When O-vacancy defect in amorphous InGaZnO4 (sample #2, 168 atoms) is calculated with HSE06 (relaxed in HSE06) (remark: a learned potential made the glass; not checked against measurements; the RPA puts such levels lower in energy), the transition level below conduction band (+2/0, between each charge's most stable site) is -0.24 eV.